DFT results

| crystal | functional | shortest distance to an C atom at the transition state of the lowest-barrier hop [angstrom] | height above the topmost atom of the clean surface at the saddle point of the lowest-barrier hop [angstrom] | QTAIM (Bader) charge at the saddle point of the lowest-barrier hop [e] | unsigned Hirshfeld spin moment of the adatom in the transition state for the easiest hop [μ_B] |
|---|---|---|---|---|---|
| a single Sb adatom on bare TaC(100) | r²SCAN+rVV10 | 2.62 | 2.11 | -0.07 | 0.00 |